Relaxed structures from a DFT study of a C vacancy near the interface of Al2O3 on 4H-SiC(0001)

They can include metastable forms and reference structures, such as a clean host or a free molecule. Learned potentials proposed many of the starting structures, and made any amorphous part.

A periodic cell (Al50C74H4O81Si75), relaxed in r2SCAN:
284
Lattice="11.0974 0 0 -0.4268 11.0892 0 0.2194 0.2714 24.2736" pbc="T T T"
C 8.145 0.822 0.117
C 7.285 3.758 0.211
C 4.251 4.446 0.178
C 6.45 6.665 0.224
C 0.404 8.22 0.203
C 8.635 8.94 0.224
C 5.541 9.644 0.174
C 0.029 0.11 0.289
C 5.142 1.529 0.313
C 10.303 3.115 0.263
C 3.386 7.52 0.308
C 2.556 10.487 0.286
C 2.185 2.347 0.382
C 1.265 5.251 0.402
C 9.431 5.993 0.43
Si 6.452 0.28 0.801
Si 8.58 2.545 0.803
Si 5.58 3.28 0.843
Si 4.704 6.196 0.773
Si 6.85 8.418 0.771
Si 8.966 10.706 0.836
Si 0.432 1.858 0.896
Si 7.7 5.459 0.899
Si 1.65 7.026 0.908
Si 9.863 7.73 0.947
Si 3.884 9.216 0.913
Si 0.843 9.91 0.879
Si 3.462 1.081 0.985
Si 2.612 4.063 1.011
Si 10.684 4.783 1.103
C 6.44 0.31 2.724
C 8.582 2.553 2.74
C 4.699 6.227 2.712
C 6.851 8.461 2.692
C 8.984 10.708 2.733
C 3.452 1.061 2.829
C 0.473 1.824 2.788
C 5.584 3.274 2.751
C 7.707 5.482 2.783
C 1.677 6.972 2.843
C 9.786 7.783 2.768
C 3.846 9.204 2.79
C 0.887 9.935 2.769
C 2.601 4.026 2.855
C 10.703 4.808 2.959
Si 1.738 0.561 3.422
Si 9.85 1.328 3.394
Si 6.88 2.04 3.371
Si 3.902 2.785 3.44
Si 5.999 4.998 3.391
Si 3.012 5.755 3.436
Si 8.096 7.229 3.364
Si 5.146 7.95 3.356
Si 2.14 8.682 3.438
Si 10.255 9.49 3.375
Si 7.287 10.176 3.363
Si 4.318 10.906 3.417
Si 0.9 3.53 3.484
Si 8.991 4.267 3.462
Si -0.095 6.624 3.553
C 1.769 0.509 5.31
C 9.877 1.305 5.294
C 6.912 2.031 5.28
C 3.936 2.733 5.323
C 0.972 3.44 5.348
C 9.104 4.305 5.347
C 6.051 4.976 5.291
C 3.094 5.672 5.319
C 8.117 7.213 5.254
C 5.16 7.926 5.267
C 2.115 8.569 5.33
C 10.28 9.471 5.26
C 7.301 10.158 5.265
C 4.314 10.863 5.305
Si 9.866 7.704 5.721
Si 6.459 0.292 5.91
Si 3.477 1.01 5.932
Si 0.496 1.74 5.946
Si 8.625 2.547 5.938
Si 5.638 3.252 5.926
Si 7.762 5.488 5.923
Si 4.778 6.203 5.932
Si 6.862 8.439 5.903
Si 3.863 9.118 5.93
Si 0.896 9.87 5.929
Si 9.001 10.669 5.904
Si 2.669 3.952 5.952
Si 10.926 4.749 6.027
Si 1.738 6.741 6.017
C 9.929 7.639 7.68
C 6.461 0.277 7.795
C 3.483 1.015 7.815
C 0.503 1.743 7.829
C 8.599 2.501 7.823
C 5.637 3.248 7.814
C 2.647 3.969 7.84
C 7.763 5.47 7.804
C 4.776 6.199 7.822
C 6.89 8.413 7.79
C 3.902 9.143 7.822
C 0.922 9.871 7.812
C 9.026 10.637 7.787
C 10.762 4.688 7.885
C 1.798 6.901 7.879
Si 8.158 0.765 8.434
Si 5.196 1.518 8.43
Si 9.476 5.956 8.423
Si 0.501 8.137 8.429
Si 8.616 8.892 8.378
Si 10.742 11.101 8.434
Si 2.215 2.243 8.46
Si 10.309 2.963 8.46
Si 7.338 3.76 8.46
Si 4.356 4.471 8.454
Si 1.367 5.183 8.51
Si 6.486 6.687 8.454
Si 3.497 7.421 8.473
Si 5.615 9.641 8.452
Si 2.626 10.383 8.455
C 8.138 0.756 10.329
C 5.197 1.529 10.303
C 10.293 2.954 10.342
C 9.483 5.981 10.303
C 6.49 6.679 10.339
C 0.501 8.133 10.331
C 8.607 8.903 10.273
C 10.747 11.089 10.317
C 2.219 2.253 10.37
C 7.346 3.775 10.377
C 4.351 4.465 10.35
C 1.358 5.173 10.398
C 3.484 7.417 10.371
C 5.607 9.632 10.358
C 2.63 10.396 10.36
Si 0.497 1.729 10.919
Si 8.573 2.474 10.905
Si 5.644 3.244 10.931
Si 0.924 9.852 10.945
Si 9.017 10.626 10.893
Si 6.425 0.27 10.98
Si 3.509 1.039 10.967
Si 2.65 3.974 10.968
Si 10.711 4.703 10.951
Si 7.813 5.521 11.031
Si 4.792 6.196 10.962
Si 1.774 6.896 10.975
Si 9.88 7.697 10.952
Si 6.902 8.4 10.976
Si 3.902 9.141 10.966
H 0.531 1.669 12.393
O 10.593 4.665 12.535
H 4.769 6.167 12.454
O 9.079 10.71 12.531
O 6.197 0.322 12.611
O 3.651 1.133 12.645
O 8.44 2.409 12.566
O 5.626 3.177 12.605
O 2.792 3.995 12.647
O 1.845 6.857 12.64
O 9.761 7.884 12.605
O 6.946 8.279 12.576
O 3.778 9.237 12.618
O 0.899 9.656 12.591
O 8.029 5.683 12.665
Al 4.265 10.809 13.476
Al 4.027 2.895 13.574
Al 8.133 7.419 13.553
Al 9.569 1.045 13.736
Al 9.361 4.12 13.665
Al 2.009 8.476 13.682
Al 10.177 9.429 13.68
Al 6.918 2.356 13.761
Al 2.561 5.422 13.937
O 10.329 2.624 14.132
O 10.497 11.124 14.387
O 7.97 1.021 14.61
O 5.15 1.947 14.649
O 7.745 3.769 14.593
O 8.71 8.902 14.611
O 2.715 10.14 14.594
O 3.943 4.397 14.739
O 2.881 7.085 14.736
O 0.469 8.745 14.773
O 2.044 1.697 14.879
Al 1.107 11.071 14.864
O 1.268 4.561 14.962
Al 0.707 2.814 15.054
O 9.764 5.241 15.053
O 5.16 10.445 15.128
O 7.617 6.821 15.231
Al 7.937 5.14 15.731
Al 6.681 11.18 15.777
Al 0.139 5.503 15.979
Al 3.824 9.617 16.06
Al 8.144 8.385 16.214
Al 4.734 1.394 16.259
Al 4.441 4.409 16.427
Al 2.84 7.171 16.494
O 10.957 2.401 16.634
O 0.977 6.896 16.64
Al 0.368 8.622 16.6
O 0.583 10.683 16.603
O 6.233 4.389 16.757
O 4.53 8.009 16.823
O 2.309 8.891 16.845
O 6.396 1.381 16.899
O 7.363 10.014 16.895
O 3.472 11.125 17.015
O 4.046 2.79 17.147
O 9.697 8.462 17.15
O 8.88 5.074 17.32
O 3.252 5.545 17.276
Al 0.231 0.948 17.55
O 0.338 4.714 17.635
Al 6.843 2.952 17.694
O 7.285 7.448 17.711
Al 10.031 3.581 17.751
Al 1.92 10.452 17.844
O 8.524 2.632 18.078
Al 5.625 7.79 18.203
O 1.842 1.106 18.363
Al 1.865 5.189 18.415
Al 8.641 6.488 18.36
O 9.651 11.24 18.535
Al 3.26 2.135 18.588
O 0.572 9.081 18.611
Al 7.108 10.328 18.675
O 5.533 9.493 18.887
Al 9.89 9.091 18.976
O 10.615 2.644 19.245
O 2.358 3.575 19.211
O 2.692 9.998 19.338
Al 9.141 1.476 19.397
O 6.15 3.472 19.355
O 9.812 7.255 19.427
O 7.358 0.826 19.549
O 4.586 1.201 19.476
O 5.348 6.474 19.515
O 8.17 9.311 19.601
O 1.675 6.45 19.685
Al 4.297 10.483 19.67
O 8.125 5.522 19.769
Al 1.766 8.437 19.832
Al 6.465 5.128 19.942
Al 0.99 2.867 20.13
Al 5.901 2.064 20.455
O 3.35 8.131 20.63
Al 9.417 6.305 20.929
O 10.191 9.722 20.923
O 1.507 1.383 21.03
Al 4.41 6.897 21.056
O 9.603 1.172 21.2
O 0.666 4.201 21.216
Al 1.497 5.834 21.439
Al 8.499 9.209 21.394
O 4.49 10.335 21.434
Al 11.145 0.276 21.484
O 1.346 9.13 21.515
O 4.405 2.569 21.605
O 3.407 5.478 21.602
O 11.01 6.866 21.739
O 8.262 7.418 21.716
O 7.189 2.359 21.786
O 6.43 5.164 21.78
O 5.695 7.895 21.866
O 9.237 4.711 22.027
O 7.247 10.381 21.961
Al 2.962 1.454 22.129
Al 3.005 9.339 22.054
Al 8.242 0.964 22.376
Al 7.642 3.975 22.521
Al -0.017 8.543 22.522
Al 5.734 9.621 22.485
Al 3.921 4.075 22.621
Al 6.862 6.804 22.571
Al 10.831 4.238 22.767
O 2.746 10.976 23.037
O 0.392 0.407 23.138
O 9.352 9.202 23.086
O 2.583 2.834 23.178
O 1.212 5.29 23.245
O 3.457 8.042 23.153
H 5.336 1.791 23.493
H 9.721 6.275 23.616

A periodic cell (Al50C74H4O81Si75, charge +3, net moment 1 μB), relaxed in r2SCAN:
284
Lattice="11.0974 0 0 -0.4268 11.0892 0 0.2194 0.2714 24.2736" pbc="T T T"
C 8.164 0.791 0.121
C 10.308 3.073 0.218
C 7.301 3.743 0.205
C 4.274 4.43 0.169
C 6.488 6.661 0.219
C 0.435 8.185 0.197
C 5.578 9.625 0.179
C 0.05 0.026 0.256
C 5.162 1.51 0.309
C 3.426 7.508 0.287
C 8.702 8.898 0.258
C 2.58 10.469 0.273
C 2.201 2.315 0.354
C 1.285 5.219 0.374
C 9.453 5.97 0.435
Si 6.464 0.263 0.802
Si 8.584 2.524 0.786
Si 5.597 3.263 0.832
Si 4.734 6.18 0.754
Si 6.854 8.404 0.807
Si 0.439 1.845 0.86
Si 7.718 5.441 0.893
Si 1.696 6.996 0.852
Si 3.914 9.201 0.897
Si 0.883 9.86 0.884
Si 8.952 10.711 0.888
Si 3.481 1.062 0.975
Si 2.634 4.039 0.985
Si 10.7 4.734 1.047
Si 9.937 7.674 0.995
C 6.457 0.29 2.725
C 8.587 2.514 2.723
C 5.592 3.26 2.744
C 4.728 6.217 2.701
C 6.898 8.432 2.719
C 3.463 1.049 2.821
C 0.476 1.781 2.756
C 2.609 4.01 2.837
C 7.721 5.462 2.787
C 1.747 6.957 2.796
C 3.883 9.198 2.776
C 0.906 9.912 2.775
C 9.007 10.657 2.76
C 10.709 4.732 2.906
C 9.878 7.693 2.873
Si 1.753 0.548 3.409
Si 9.854 1.302 3.392
Si 6.876 2.022 3.364
Si 3.908 2.776 3.43
Si 0.911 3.49 3.441
Si 8.974 4.223 3.422
Si 6.005 4.983 3.382
Si 3.049 5.738 3.401
Si 0.061 6.467 3.423
Si 8.139 7.189 3.398
Si 5.171 7.936 3.356
Si 2.186 8.69 3.403
Si 10.295 9.44 3.411
Si 7.292 10.158 3.385
Si 4.333 10.905 3.412
C 1.752 0.549 5.298
C 9.863 1.293 5.29
C 6.872 2.025 5.272
C 3.894 2.769 5.312
C 0.912 3.503 5.319
C 8.992 4.244 5.31
C 6.008 4.987 5.282
C 3.027 5.721 5.295
C 8.151 7.19 5.29
C 5.168 7.937 5.267
C 2.17 8.682 5.295
C 10.301 9.431 5.297
C 7.3 10.155 5.28
C 4.316 10.899 5.297
Si 6.446 0.302 5.924
Si 3.465 1.042 5.935
Si 0.47 1.756 5.949
Si 8.56 2.497 5.94
Si 5.602 3.26 5.93
Si 7.704 5.473 5.944
Si 4.758 6.224 5.937
Si 6.857 8.447 5.932
Si 3.907 9.181 5.934
Si 0.906 9.924 5.949
Si 8.989 10.668 5.933
Si 2.624 3.991 5.954
Si 10.677 4.593 5.986
Si 1.876 6.989 5.975
Si 9.761 7.795 5.965
C 6.441 0.295 7.8
C 3.46 1.042 7.808
C 0.477 1.774 7.818
C 8.566 2.516 7.815
C 5.606 3.267 7.808
C 2.613 3.997 7.823
C 10.717 4.75 7.812
C 7.725 5.482 7.808
C 4.741 6.22 7.812
C 1.734 6.941 7.809
C 9.874 7.689 7.79
C 6.866 8.432 7.806
C 3.884 9.172 7.814
C 0.905 9.905 7.815
C 9.004 10.658 7.803
Si 5.172 1.538 8.44
Si 10.273 2.979 8.45
Si 8.131 0.786 8.456
Si 2.192 2.269 8.463
Si 7.301 3.772 8.474
Si 4.326 4.49 8.458
Si 1.336 5.211 8.473
Si 9.419 5.98 8.457
Si 6.451 6.707 8.472
Si 3.476 7.453 8.464
Si 0.473 8.188 8.462
Si 8.559 8.943 8.451
Si 5.591 9.665 8.472
Si 2.61 10.415 8.466
Si 10.719 11.131 8.452
C 8.116 0.782 10.339
C 5.172 1.55 10.302
C 10.267 2.991 10.315
C 4.322 4.487 10.342
C 9.45 6.001 10.311
C 6.457 6.703 10.344
C 3.445 7.441 10.346
C 0.477 8.161 10.337
C 8.572 8.936 10.313
C 10.725 11.118 10.323
C 2.195 2.279 10.36
C 7.314 3.797 10.376
C 1.323 5.204 10.359
C 5.58 9.653 10.363
C 2.606 10.422 10.357
Si 0.473 1.764 10.915
Si 8.546 2.505 10.914
Si 5.613 3.264 10.945
Si 8.995 10.659 10.924
Si 6.4 0.293 10.991
Si 3.486 1.062 10.972
Si 2.62 4.001 10.964
Si 10.684 4.73 10.951
Si 7.777 5.542 11.047
Si 4.756 6.218 10.959
Si 1.744 6.919 10.976
Si 9.854 7.721 10.971
Si 6.866 8.423 11.005
Si 3.873 9.165 10.968
Si 0.905 9.881 10.961
H 0.493 1.73 12.387
H 4.72 6.206 12.447
O 10.574 4.673 12.529
O 9.073 10.74 12.55
O 6.177 0.336 12.613
O 3.626 1.144 12.64
O 8.433 2.45 12.565
O 5.595 3.192 12.606
O 2.762 4.015 12.635
O 1.827 6.872 12.628
O 9.747 7.899 12.613
O 6.91 8.299 12.598
O 3.756 9.249 12.613
O 0.887 9.673 12.594
O 7.994 5.719 12.666
Al 4.252 10.821 13.491
Al 3.985 2.888 13.592
Al 8.111 7.441 13.567
Al 9.363 4.114 13.682
Al 2.003 8.483 13.69
Al 10.182 9.438 13.704
Al 9.576 1.051 13.768
Al 6.902 2.374 13.769
Al 2.555 5.429 13.944
O 10.336 2.63 14.139
O 10.516 11.134 14.396
O 7.966 1.036 14.605
O 5.144 1.944 14.64
O 7.74 3.781 14.592
O 8.699 8.925 14.611
O 2.715 10.157 14.598
O 3.931 4.397 14.731
O 2.876 7.094 14.727
O 0.467 8.733 14.77
O 2.072 1.737 14.854
Al 1.127 11.111 14.873
O 1.261 4.576 14.961
Al 0.717 2.831 15.059
O 9.759 5.249 15.057
O 5.158 10.458 15.136
O 7.617 6.835 15.24
Al 7.928 5.149 15.731
Al 6.691 11.18 15.772
Al 0.135 5.515 15.981
Al 3.829 9.624 16.069
Al 8.149 8.392 16.213
Al 4.751 1.388 16.256
Al 4.448 4.411 16.415
Al 2.851 7.172 16.488
O 10.977 2.395 16.635
Al 0.389 8.622 16.589
O 0.61 10.708 16.609
O 6.241 4.399 16.749
O 0.988 6.896 16.651
O 4.537 8.015 16.819
O 2.314 8.895 16.85
O 6.41 1.38 16.9
O 7.373 10.02 16.898
O 3.477 11.133 17.033
O 4.065 2.79 17.136
O 9.715 8.475 17.132
O 8.872 5.053 17.323
O 3.264 5.545 17.267
Al 0.248 0.954 17.568
O 0.338 4.712 17.636
Al 6.867 2.959 17.668
Al 10.04 3.572 17.743
O 7.304 7.453 17.718
Al 1.928 10.455 17.857
O 8.54 2.608 18.074
Al 5.637 7.785 18.188
O 1.849 1.114 18.412
Al 1.876 5.183 18.395
Al 8.643 6.469 18.355
Al 3.288 2.134 18.573
O 0.578 9.089 18.623
O 9.689 11.218 18.569
Al 7.111 10.327 18.668
Al 9.892 9.072 18.921
O 5.548 9.482 18.9
O 10.631 2.622 19.241
O 2.386 3.571 19.209
O 6.182 3.459 19.344
Al 9.161 1.466 19.391
O 9.817 7.252 19.412
O 2.703 9.995 19.352
O 4.6 1.195 19.488
O 5.366 6.46 19.502
O 7.371 0.817 19.573
O 8.195 9.324 19.591
O 1.694 6.446 19.674
Al 4.31 10.478 19.664
O 8.138 5.519 19.78
Al 1.785 8.422 19.814
Al 6.478 5.113 19.923
Al 1.022 2.833 20.102
Al 5.957 2.037 20.422
O 3.371 8.124 20.624
Al 9.438 6.297 20.908
Al 4.432 6.883 21.022
O 10.192 9.659 21.022
O 1.504 1.365 21.093
O 9.633 1.15 21.206
O 0.69 4.177 21.189
Al 11.164 0.24 21.445
Al 1.519 5.812 21.404
Al 8.484 9.186 21.36
O 4.5 10.341 21.446
O 1.367 9.12 21.507
O 4.452 2.566 21.605
O 3.426 5.477 21.601
O 11.028 6.842 21.734
O 8.296 7.414 21.726
O 7.219 2.341 21.795
O 6.44 5.15 21.779
O 5.717 7.88 21.857
O 9.249 4.705 22.028
Al 3.025 9.33 22.024
O 7.269 10.356 21.978
Al 3.036 1.448 22.094
Al 8.263 0.943 22.358
Al 7.657 3.963 22.5
Al -0.007 8.531 22.475
Al 5.745 9.599 22.474
Al 3.96 4.071 22.593
Al 6.882 6.787 22.55
Al 10.844 4.215 22.713
O 2.721 10.97 23.041
O 3.503 8.062 23.148
O 2.619 2.809 23.169
O 1.224 5.256 23.226
O 9.319 9.119 23.18
O -0.168 11.259 23.157
H 5.361 1.773 23.488
H 9.734 6.296 23.621

A periodic cell (Al50C74H4O81Si75, charge +4), relaxed in r2SCAN:
284
Lattice="11.0974 0 0 -0.4268 11.0892 0 0.2194 0.2714 24.2736" pbc="T T T"
C 8.176 0.788 0.113
C 10.316 3.074 0.225
C 7.303 3.737 0.201
C 4.27 4.439 0.166
C 6.469 6.649 0.214
C 0.412 8.192 0.205
C 5.569 9.626 0.172
C 0.049 0.092 0.251
C 5.169 1.516 0.303
C 2.207 2.339 0.346
C 3.403 7.525 0.275
C 8.658 8.901 0.264
C 2.555 10.492 0.25
C 1.27 5.22 0.356
C 9.444 5.964 0.432
Si 6.483 0.254 0.794
Si 8.595 2.508 0.78
Si 5.607 3.263 0.833
Si 4.739 6.178 0.76
Si 6.873 8.383 0.788
Si 0.458 1.836 0.876
Si 7.713 5.433 0.89
Si 1.685 7.003 0.861
Si 3.924 9.206 0.907
Si 0.866 9.862 0.877
Si 8.981 10.659 0.853
Si 3.494 1.069 0.976
Si 2.649 4.045 0.994
Si 10.688 4.723 1.049
Si 9.902 7.674 0.979
C 6.46 0.292 2.718
C 8.589 2.516 2.72
C 5.59 3.264 2.743
C 4.721 6.222 2.702
C 6.892 8.432 2.711
C 9.016 10.662 2.749
C 3.463 1.053 2.818
C 0.483 1.798 2.771
C 2.607 4.018 2.841
C 7.716 5.463 2.784
C 1.741 6.961 2.796
C 3.877 9.2 2.775
C 0.901 9.92 2.765
C 10.706 4.737 2.908
C 9.867 7.698 2.865
Si 1.749 0.555 3.41
Si 9.858 1.298 3.385
Si 6.881 2.022 3.36
Si 3.908 2.78 3.432
Si 0.908 3.496 3.449
Si 8.97 4.223 3.421
Si 6.004 4.985 3.383
Si 3.046 5.744 3.407
Si 0.048 6.473 3.405
Si 8.133 7.191 3.396
Si 5.176 7.94 3.357
Si 2.179 8.696 3.401
Si 10.288 9.443 3.407
Si 7.303 10.156 3.372
Si 4.339 10.909 3.41
C 1.751 0.551 5.299
C 9.862 1.295 5.288
C 6.87 2.027 5.269
C 3.891 2.772 5.313
C 0.909 3.51 5.326
C 8.989 4.247 5.31
C 6.004 4.99 5.283
C 3.022 5.727 5.299
C 8.149 7.191 5.289
C 5.166 7.939 5.266
C 2.166 8.684 5.292
C 10.3 9.431 5.294
C 7.3 10.156 5.272
C 4.314 10.901 5.294
Si 6.448 0.302 5.918
Si 3.462 1.043 5.933
Si 0.467 1.759 5.947
Si 8.56 2.499 5.937
Si 5.601 3.262 5.928
Si 7.702 5.476 5.941
Si 4.754 6.227 5.936
Si 6.858 8.449 5.927
Si 3.904 9.181 5.931
Si 0.902 9.926 5.947
Si 8.989 10.67 5.928
Si 2.621 3.995 5.956
Si 10.673 4.598 5.988
Si 1.868 6.992 5.976
Si 9.764 7.792 5.96
C 6.439 0.296 7.796
C 3.458 1.042 7.807
C 0.475 1.776 7.818
C 8.563 2.519 7.815
C 5.603 3.269 7.808
C 2.611 3.999 7.825
C 10.712 4.753 7.817
C 7.722 5.485 7.808
C 4.738 6.222 7.812
C 1.73 6.943 7.812
C 9.87 7.693 7.79
C 6.864 8.435 7.803
C 3.88 9.173 7.811
C 0.902 9.906 7.814
C 9.001 10.66 7.801
Si 5.168 1.541 8.438
Si 8.557 8.946 8.449
Si 8.128 0.79 8.454
Si 2.189 2.272 8.464
Si 10.269 2.983 8.451
Si 7.296 3.776 8.476
Si 4.322 4.492 8.461
Si 1.331 5.214 8.475
Si 9.415 5.986 8.457
Si 6.445 6.711 8.469
Si 3.47 7.454 8.465
Si 0.467 8.19 8.463
Si 5.587 9.667 8.468
Si 2.604 10.416 8.465
Si 10.716 11.135 8.452
C 8.114 0.783 10.337
C 5.171 1.55 10.3
C 10.267 2.989 10.317
C 4.319 4.486 10.345
C 9.446 6.005 10.312
C 6.452 6.706 10.341
C 3.443 7.439 10.347
C 0.475 8.16 10.337
C 8.57 8.938 10.313
C 10.726 11.118 10.324
C 2.196 2.277 10.359
C 7.309 3.801 10.379
C 1.319 5.203 10.361
C 5.578 9.653 10.357
C 2.605 10.419 10.355
Si 0.477 1.759 10.923
Si 8.547 2.503 10.924
Si 8.998 10.657 10.933
Si 6.406 0.287 10.998
Si 3.489 1.054 10.979
Si 5.614 3.259 10.962
Si 2.62 3.996 10.975
Si 10.682 4.725 10.956
Si 4.757 6.214 10.969
Si 1.744 6.915 10.985
Si 9.856 7.718 10.981
Si 6.872 8.422 11.011
Si 3.876 9.159 10.977
Si 0.907 9.874 10.971
Si 7.777 5.542 11.057
H 0.501 1.728 12.393
O 10.553 4.681 12.53
H 4.726 6.207 12.455
O 6.177 0.329 12.612
O 3.624 1.132 12.64
O 8.427 2.452 12.568
O 5.585 3.183 12.616
O 2.754 4.009 12.64
O 1.825 6.869 12.632
O 9.744 7.901 12.617
O 6.905 8.304 12.601
O 3.766 9.247 12.614
O 0.891 9.663 12.598
O 9.069 10.742 12.554
O 7.98 5.734 12.668
Al 4.258 10.815 13.505
Al 3.955 2.863 13.617
Al 8.105 7.447 13.582
Al 9.364 4.106 13.701
Al 1.996 8.473 13.708
Al 10.19 9.43 13.723
Al 9.579 1.043 13.783
Al 6.897 2.374 13.784
Al 2.558 5.422 13.96
O 10.344 2.625 14.132
O 10.533 11.132 14.389
O 7.967 1.033 14.608
O 5.139 1.922 14.641
O 7.74 3.781 14.595
O 8.698 8.928 14.618
O 2.718 10.155 14.599
O 3.928 4.386 14.737
O 2.879 7.09 14.729
O 2.09 1.756 14.829
O 0.464 8.712 14.779
Al 1.142 11.125 14.877
O 1.257 4.58 14.96
Al 0.721 2.836 15.061
O 9.758 5.25 15.058
O 5.169 10.441 15.135
O 7.614 6.837 15.244
Al 7.922 5.15 15.741
Al 6.697 11.172 15.779
Al 0.131 5.518 15.986
Al 3.839 9.616 16.075
Al 8.151 8.391 16.226
Al 4.76 1.385 16.268
Al 4.454 4.41 16.42
Al 2.858 7.171 16.493
O 10.979 2.39 16.627
Al 0.391 8.615 16.605
O 0.618 10.712 16.602
O 6.249 4.398 16.747
O 0.998 6.889 16.663
O 4.543 8.01 16.818
O 2.32 8.893 16.85
O 6.418 1.378 16.898
O 7.377 10.015 16.909
O 3.49 11.125 17.035
O 4.073 2.789 17.138
O 9.716 8.463 17.141
O 8.878 5.056 17.324
O 3.271 5.545 17.265
Al 0.251 0.953 17.57
O 0.339 4.706 17.632
Al 6.873 2.956 17.669
Al 10.041 3.569 17.741
O 7.31 7.45 17.722
Al 1.933 10.457 17.856
O 8.544 2.604 18.072
Al 5.644 7.783 18.186
O 1.859 1.118 18.393
Al 1.875 5.187 18.384
Al 8.658 6.474 18.358
Al 3.292 2.14 18.576
O 0.579 9.088 18.614
O 9.689 11.212 18.564
Al 7.117 10.317 18.683
Al 9.894 9.082 18.939
O 5.548 9.477 18.903
O 10.638 2.615 19.232
O 2.391 3.581 19.201
O 6.185 3.453 19.341
Al 9.165 1.46 19.39
O 9.826 7.254 19.426
O 2.698 9.994 19.358
O 4.603 1.195 19.486
O 5.371 6.452 19.493
O 7.373 0.815 19.576
O 8.197 9.318 19.612
O 1.687 6.445 19.668
Al 4.308 10.48 19.656
O 8.146 5.51 19.777
Al 1.777 8.419 19.81
Al 6.486 5.107 19.914
Al 1.028 2.836 20.087
Al 5.962 2.03 20.416
O 3.363 8.111 20.62
Al 9.431 6.29 20.912
O 1.53 1.365 21.044
Al 4.432 6.871 20.999
O 10.207 9.676 21.005
O 9.637 1.151 21.207
O 0.699 4.169 21.193
Al 1.515 5.811 21.39
Al 8.503 9.18 21.39
O 4.491 10.334 21.442
Al 11.178 0.254 21.456
O 1.363 9.103 21.518
O 4.445 2.562 21.609
O 3.421 5.477 21.599
O 11.026 6.825 21.75
O 8.28 7.397 21.723
O 7.212 2.334 21.796
O 6.431 5.138 21.774
O 5.694 7.87 21.865
O 9.249 4.688 22.027
Al 3.025 9.316 22.004
O 7.266 10.352 21.978
Al 3.017 1.451 22.084
Al 8.263 0.938 22.348
Al 7.654 3.954 22.491
Al 6.869 6.778 22.543
Al -0.031 8.528 22.474
Al 5.744 9.597 22.462
Al 3.965 4.072 22.579
Al 10.841 4.193 22.706
O 2.736 10.966 23.049
O 0.388 0.37 23.141
O 9.35 9.142 23.146
O 2.614 2.817 23.174
O 1.228 5.25 23.234
O 3.48 8.063 23.156
H 5.363 1.782 23.482
H 9.726 6.279 23.617
